Calculated properties

When a Bi$_{\mathrm{Mn}}$ center in CsLaMnCl$_6$ [No. 149] (substitution level 1/6) is calculated with DFT-PBEsol (remark: doubtful: the run may have ended in a false, metastable or unconverged electronic or spin state), the calculated energy gap between occupied and unoccupied states is 0.000 eV.
We ran HSE06+D3(BJ) on a V$_{\mathrm{Ga}}^{0}$ center (site 4 of 4) in Ga$_4$Se$_3$S [No. 31] (supercell of 32 atoms) and found that its calculated energy gap between occupied and unoccupied states is 0.000 eV.